## Pd2GeO6 [#12]
rev-vdW-DF2 results
m_e*: 0.98 m_e

## C26H18Se2 [#2], at 4 gigapascals
r²SCAN+rVV10 results
remark: doubtful
m_e*: 4.69 m_e

## TiMoSnS6 [R3]
BEEF-vdW results
remark: doubtful: the gap is so narrow that the bands may be inverted
m_e*: 1.79 m_e

## yttrium copper sulfide YCuS2 [#12]
DFT (PBEsol) results
remark: doubtful
m_e*: 0.78 m_e